Computed values

Formula, Space group, System, Method, Result
Ba2InO6Sb, Fm-3m, -, phonons at Γ and the response to a field (r2SCAN), static relative permittivity supplied to AMSET 18.2; effective polar optical phonon energy 53 meV
Pd4AuB, C2/m, (20-1) surface, r2SCAN, γ_surf 1.47 J m⁻²
VCr, Pm-3m, -, r2SCAN, formation energy 0.03 eV per atom
In3O7W, Cmcm, -, HSE06, cell volume per atom 12.7 Å³/atom
Cs3S3Sb, P213, -, "r2SCAN, of the electrons alone, at long wavelengths", birefringence 0.000; real part of the refractive index 1.892
Bi2O9Sc4, P1, -, r2SCANh, computed bandgap 3.65 eV
HfPS, Immm, (0 1 0) slab, r2SCAN, γ_surf 0.99 J m⁻²
Cd4MgS5, I-4, -, r2SCAN+rVV10, largest principal value of the r2SCAN BTE lattice thermal conductivity tensor at 300 K 7.26 W/m·K; gain in phonon thermal conductivity at 300 K on removing isotope scattering (r2SCAN with a dispersion correction) 2.08 %